Within hybrid DFT (HSE06), an O vacancy (charge +1; the missing O was bonded to 1 In, 1 Ga and 1 Zn; nearest metals In at 1.9 Å, Zn at 2.1 Å, Ga at 2.3 Å, In at 3.0 Å and In at 3.4 Å) in amorphous InGaZnO$_{4}$ (a-InGaZnO$_{4}$) (remark: not checked against measurements; a learned potential made the glass; it may ionize in a larger cell) is found to have an excess energy over the mean of the next higher and next lower charge states (positive means never the ground state) of 0.60 eV. Within optB88-vdW//rev-vdW-DF2, the dissociation of adsorbed CH$_{2}$NC(CH$_{2}$)N into adsorbed CH$_{2}$CN and CH$_{2}$N on the Si-terminated NiSi$_{2}$(111) surface (remark: not checked against measurements) is found to have a ΔE$_{rxn}$ (species adsorbed separately) of 0.38 eV.